Crystal, Space group, System, Theory, Remark, Result
orthorhombic Mn3Pd intermetallic, #47, -, r²SCAN, -, average volume per atom 15 A^3/atom
orthorhombic HfNiCu2 intermetallic, #59, -, r²SCAN, -, mean formation energy of a set of vacancies 1.49 eV
hexagonal Zn3Sc2N4 (zinc scandium nitride), #194, -, r²SCAN, -, net spin moment 0.0 μ_B/atom
monoclinic NaO8Sb3, #14, -, r²SCAN, -, average volume per atom 12 A^3/atom
monoclinic LaO3Si, #14, -, r²SCAN, -, average volume per atom 18 A^3/atom
Pd15S2, R-3, -, r²SCAN, -, net spin moment 0.0 μ_B/atom
orthorhombic BaGa intermetallic, #63, -, r2SCAN+rVV10, the magnetic order is undecided, largest atomic magnetic moment 0.09 μ_B; Js 0.07 T; magnitude of the spin polarization at the Fermi level 11 %; energy by which FM order is favored over the best competing order 2.7 meV per magnetic atom
Mo3S3I, R-3, -, r²SCAN, -, average volume per atom 21 A^3/atom
orthorhombic HN2Re, #31, -, r2SCAN+rVV10, -, average volume per atom 9 A^3/atom
triclinic Mg11Ga18S36 (magnesium gallium sulfide), #1, -, r²SCAN, -, heat of formation -1.1 eV per atom
cubic Ba2PtTiO6 (barium platinum titanium oxide), #225, -, HSE, -, calculated bandgap 2.5 eV
monoclinic CaO6Sr2W(001) surface, -, against: GaN, "band alignment (HSE06, as a correction to r2SCAN)", from the mean of two faces 1.3 eV apart; about 0.9 eV less on a face of like energy, "HSE06 barrier min(Φe, Φh) for injection from GaN at the most stable surface -0.23 eV"
Ba16Ag15Sb15NH, Amm2, -, HSEsol, -, average volume per atom 30 A^3/atom
tetragonal CaPd9Hg2 intermetallic, #139, -, r²SCAN, -, density 11.76 g cm⁻³; E_hull (compound itself excluded from the hull) 30 meV/atom; atomization energy per atom 3.60 eV per atom; density of states at the Fermi level 0.48 per eV per atom
SrLaMgSbO6, P21, (11-2) surface, r²SCAN, may be polar, γ_surf 1.5 J/m²
rhombohedral Mg2Si2TeY2(01-15) surface, #166, -, RPBE, "on (01−15), N next to Y, H to Si and Y", DFT-RPBE NH3 dissociation barrier starting from the gas-phase molecule 0.24 eV; RPBE energy barrier for NH3 dissociation from the molecularly adsorbed state 1.04 eV; transition-state energy ETS for dissociative adsorption of NH3 with the RPBE functional 0.24 eV; RPBE dissociative adsorption energy of NH3 (adjacent fragments) -0.18 eV
tetragonal Ta2W3Zn intermetallic, #129, -, r²SCAN, the magnetic order is undecided, largest atomic magnetic moment 0.23 μ_B; Js 0.05 T; magnitude of the spin polarization at the Fermi level 5 %; energy by which FM order is favored over the best competing order -0.1 meV per magnetic atom
Pt6SnSb, P4mm, -, r²SCAN, -, average volume per atom 17 A^3/atom
Zn2Ti3O8, P63mc, -, r2SCAN+rVV10, -, average volume per atom 11 A^3/atom
Pt4InGe3, Cmc21, (010) surface, r²SCAN, -, γ_surf 1.2 J/m²
monoclinic NbWTe4 (niobium tungsten telluride), #8, -, r2SCAN+rVV10, -, net spin moment 0.0 μ_B/atom
tetragonal CuCd2InSe4 (copper cadmium indium selenide), #121, -, r2SCAN+rVV10, -, average volume per atom 26 A^3/atom
monoclinic Ti2FeSi2 (titanium iron silicide), #12, -, r²SCAN, -, average volume per atom 14 A^3/atom
hexagonal ZrNb6Al5 intermetallic, #191, (0001) surface, r²SCAN, -, γ_surf 2.1 J/m²
rhombohedral La3IrO6 (lanthanum iridium oxide), #148, -, HSE, -, heat of formation -2.8 eV per atom
rhombohedral CuSc2Hf2N5 (copper scandium hafnium nitride), #166, -, HSE, -, calculated bandgap 1.6 eV
tetragonal Au2SiTe4Zn, #82, -, HSE, -, calculated minimum direct band gap 0.64 eV; calculated Eg^SOC 0.45 eV; density 7.07 g cm⁻³; E_hull (compound itself excluded from the hull) 36 meV/atom
orthorhombic ordered Hf0.25Ti0.75O2, #21, -, r2SCAN+rVV10, -, density 5.20 g cm⁻³; E_hull (compound itself excluded from the hull) 39 meV/atom; atomization energy per atom 7.15 eV per atom
Y2BiO2, I4/mmm, (001) surface, r²SCAN, -, γ_surf 1.0 J/m²
rhombohedral Sb4Te3, #166, -, r2SCAN+rVV10, -, shear modulus μ 22 GPa; Young's modulus 54 GPa
tetragonal PtTi2O6 (platinum titanium oxide), #136, -, r²SCAN, -, density 6.73 g cm⁻³; E_hull (compound itself excluded from the hull) 25 meV/atom; atomization energy per atom 5.97 eV per atom
rhombohedral H3KO4Ti, #146, -, HSE, -, calculated bandgap 6.4 eV